{"formula": "LiMgMn2Te4", "sg": "I-4", "xc": "r²SCAN", "largest atomic moment [μB]": 4.28, "magnetisation [T]": 0.41, "size of the spin polarisation at Fermi level [%]": 100, "lead of parallel spins over the best other order [meV per magnetic atom]": 37}
{"formula": "Mn3Sb2S6", "sg": "C2", "xc": "r2SCAN+rVV10", "largest atomic moment [μB]": 4.10, "magnetisation [T]": 0.00, "lead of parallel spins over the best other order [meV per magnetic atom]": -171}
{"formula": "Li2CoSiO4", "sg": "P1", "xc": "r2SCAN+U", "largest atomic moment [μB]": 2.50, "magnetisation [T]": 0.00, "lead of parallel spins over the best other order [meV per magnetic atom]": -18}
{"formula": "CuBe3S4", "sg": "P-4m2", "xc": "r2SCANh", "largest atomic moment [μB]": 0.15, "magnetisation [T]": 0.03}
{"formula": "LiCrVO4F", "sg": "P-1", "xc": "r2SCAN+U", "largest atomic moment [μB]": 2.39, "magnetisation [T]": 0.00, "lead of parallel spins over the best other order [meV per magnetic atom]": -1}
{"formula": "CoMoCl5", "sg": "C2/m", "xc": "GGA-PBE", "largest atomic moment [μB]": 2.28, "magnetisation [T]": 0.00, "lead of parallel spins over the best other order [meV per magnetic atom]": -55}
{"formula": "CrAs", "sg": "F-43m", "xc": "r²SCAN", "largest atomic moment [μB]": 3.07, "magnetisation [T]": 0.78, "size of the spin polarisation at Fermi level [%]": 100, "lead of parallel spins over the best other order [meV per magnetic atom]": 259, "experimental value": "saturation magnetisation = 0.704 T (zincblende); CrAs (phase not stated): ordered moment = 1.7 μB (for Cr, helimagnetic, ambient pressure, neutron diffraction)"}
{"formula": "NaEuMo2O8", "sg": "I-4", "xc": "r²SCAN", "remark": "the magnetic order is undecided", "largest atomic moment [μB]": 5.98, "magnetisation [T]": 0.45, "lead of parallel spins over the best other order [meV per magnetic atom]": 0.0}